Calculated properties

BaLaAuTeS<sub>2</sub> (space group Cmcm, No. 63) | r2SCAN+rVV10 | magnitude of the La quadrupole coupling constant: 28.6 MHz | highest-frequency La NQR line: 5.49 MHz | V<sub>zz</sub>(Te): -23.2 ×10²¹ V/m² | Te quadrupolar asymmetry parameter η<sub>Q</sub>: 0.20 | V<sub>zz</sub>(S): 9.12 ×10²¹ V/m² | S quadrupolar asymmetry parameter η<sub>Q</sub>: 0.10
SrZnSi (space group P-6m2, No. 187) | r2SCAN | magnitude of the Zn quadrupole coupling constant: 29.0 MHz | highest-frequency Zn NQR line: 8.71 MHz | V<sub>zz</sub>(Si): -0.15 ×10²¹ V/m² | Si quadrupolar asymmetry parameter η<sub>Q</sub>: 0.00
HgGaAlTe<sub>4</sub> (space group I-4, No. 82) | r2SCAN+rVV10 | magnitude of the Al quadrupole coupling constant: 1.46 MHz | highest-frequency Al NQR line: 0.438 MHz | V<sub>zz</sub>(Te): -24.8 ×10²¹ V/m² | Te quadrupolar asymmetry parameter η<sub>Q</sub>: 0.56
Ti3Ir2CuGa2Al (space group Amm2) | r2SCAN | magnitude of the Ga quadrupole coupling constant: 25.7 MHz | highest-frequency Ga NQR line: 13.7 MHz | V<sub>zz</sub>(Al): 1.91 ×10²¹ V/m² | Al quadrupolar asymmetry parameter η<sub>Q</sub>: 0.69 | magnitude of the Al quadrupole coupling constant: 6.78 MHz | highest-frequency Al NQR line: 1.89 MHz
LaMg<sub>11</sub>In (space group C2/m, No. 12) | r2SCAN | magnitude of the In quadrupole coupling constant: 71.5 MHz | highest-frequency In NQR line: 11.2 MHz
tetragonal Cl4I2Rb2U (space group I4/mmm) | r2SCAN+U | magnitude of the I quadrupole coupling constant: 146 MHz | highest-frequency I NQR line: 43.9 MHz | V<sub>zz</sub>(Cl): 1.89 ×10²¹ V/m² | Cl quadrupolar asymmetry parameter η<sub>Q</sub>: 0.87 | magnitude of the Cl quadrupole coupling constant: 3.72 MHz | highest-frequency Cl NQR line: 2.09 MHz
VCrRhPt (space group I-4m2, No. 119) | r2SCAN | magnitude of the Cr quadrupole coupling constant: 5.79 MHz | highest-frequency Cr NQR line: 2.89 MHz | V<sub>zz</sub>(Rh): 3.50 ×10²¹ V/m² | Rh quadrupolar asymmetry parameter η<sub>Q</sub>: 0.00
ZrNbZn<sub>4</sub> (space group F-43m, No. 216) | r2SCAN | magnitude of the Nb quadrupole coupling constant: 22.6 MHz | highest-frequency Nb NQR line: 3.77 MHz | V<sub>zz</sub>(Zn): 4.72 ×10²¹ V/m² | Zn quadrupolar asymmetry parameter η<sub>Q</sub>: 0.00 | magnitude of the Zn quadrupole coupling constant: 13.9 MHz | highest-frequency Zn NQR line: 4.18 MHz